Simulation summary

| Compound | Symmetry | Functional | Density of states within about 0.2 eV of the Fermi level [states/eV per atom] | Mean Fermi velocity [10⁵ m/s] |
|---|---|---|---|---|
| WVN2 | P-6m2 | WC | 0.472 | 4.415 |